Compound & Symmetry & Case & Functional & Result \\
\hline
AlN & F-43m & -0.8% biaxial strain in the (001) plane & DFT-PBE & elastic strain energy 1.192 meV atom⁻¹; average of the two in-plane principal stresses (tension taken as positive) -2.266 GPa \\
MgZnGe2O6 & R3 & -0.8% uniaxial strain along [11-20] & PBE+D3(BJ) & elastic strain energy 0.566 meV atom⁻¹; uniaxial stress σ (positive in tension) -2.137 GPa \\
Se & P3121 & +2% biaxial strain in the (0001) plane & PBE+D3(BJ) & elastic strain energy 1.514 meV atom⁻¹; average of the two in-plane principal stresses (tension taken as positive) 0.534 GPa \\
Sn$_{3}$HfS$_{8}$ & R$\bar{3}$m & (0001) biaxial strain, ε = +0.5% & PET-OMAD-S (machine-learned potential) & elastic strain energy 0.377 meV atom⁻¹; average of the two in-plane principal stresses (tension taken as positive) 0.513 GPa \\